{"formula": "ScHf2N3", "sg": "P-3m1, #164", "xc": "HSE06", "elastic constant C33 [GPa]": 486.2, "elastic constant C44 [GPa]": 192.3, "Poisson's ratio (Hill)": 0.214, "longitudinal sound velocity vl (polycrystalline) [km s⁻¹]": 6.857, "transverse sound velocity vt of the polycrystalline aggregate [km s⁻¹]": 4.135, "elastic Debye temperature θD [K]": 603.9}
{"formula": "CoPd2Ni", "sg": "P4/mmm, #123", "xc": "SevenNet-l3i5 (machine-learned potential)", "remark": "without LO-TO splitting", "ω_max(Γ) [cm^-1]": 237}
{"formula": "HfSn3S6Te2", "sg": "P3m1, #156", "xc": "HSE06+D3(BJ)", "cell volume per atom [Å³/atom]": 23}
{"formula": "B2 CoAl", "sg": "Pm-3m", "case": "+2.4% shear strain between [110] and [001]", "xc": "HISS", "lowest optical-branch frequency at the BZ center (negative for an imaginary mode) [cm^-1]": 334.8}
{"formula": "AlNbO4", "sg": "Pnc2", "xc": "HSE06", "cell volume per atom [Å³/atom]": 10}
{"formula": "BePb2S3", "sg": "Immm, #71", "xc": "PBEsol", "cell volume per atom [Å³/atom]": 21}
{"formula": "InGa2BAsP3", "sg": "Cm, #8", "xc": "r2SCAN", "E_f [eV per atom]": -0.2}
{"formula": "ZnSnTe2", "sg": "R-3m, #166", "xc": "HSE06", "density of states N(E) averaged over approximately EF ± 0.2 eV [states/eV per atom]": 0.122}